Task: estimate the r²SCAN+rVV10 result for an F atom (bonded to W, and to Zr of the surface; one of 3 alike) of intact adsorbed WF6 on hydroxylated monoclinic ZrO2(-111), with 4.5 bridging OH per nm² (coverage 0.75 per nm²) (remark: a bond of the surface opens).
Answer: F–W bond length 2.13 Å, F(adsorbate)-Zr(surface) bond distance 2.11 Å and z − z(top heavy atom of the adsorbate-free surface) 0.7 Å